With rev-vdW-DF2, we obtain for adsorbed HCHO on Ru(10-11) a ΔE_ZPE upon adsorption of 0.03 eV, a net charge of the adsorbed species by Bader analysis of -0.68 e, a work function shift on adsorption at 1 adsorbate per 0.93 nm² of -0.24 eV and a highest harmonic wavenumber of the adsorbate of 2862 cm^-1.
Calculations on adsorbed IrO₃ on Ir(211) with rev-vdW-DF2 yield a ΔE_ZPE upon adsorption of 0.03 eV, a net charge of the adsorbed species by Bader analysis of -1.07 e, a work function shift on adsorption at 1 adsorbate per 1.09 nm² of 0.26 eV and a highest harmonic wavenumber of the adsorbate of 673 cm^-1.
With rev-vdW-DF2, we obtain for adsorbed MoOF₂ on Mo(321) (remark: some starts fell apart, so it may be short-lived) a ΔE_ZPE upon adsorption of 0.03 eV, a net charge of the adsorbed species by Bader analysis of -1.51 e, a work function shift on adsorption at 1 adsorbate per 1.11 nm² of 0.20 eV and a highest harmonic wavenumber of the adsorbate of 525 cm^-1.